DFT results

Within MACE-MPA-0 (machine-learned potential), ZrW$_4$TaN$_6$ (P$\bar{6}$m2) is found to have an isotropic shear modulus μ (Hill approximation) of 148.2 GPa, a Hill-averaged Young's modulus of 389.5 GPa, an elastic stiffness coefficient c$_{11}$ of 540.1 GPa, an elastic stiffness coefficient c$_{12}$ of 249.8 GPa, an elastic stiffness coefficient c$_{13}$ of 222.0 GPa and an elastic stiffness coefficient c$_{33}$ of 681.6 GPa.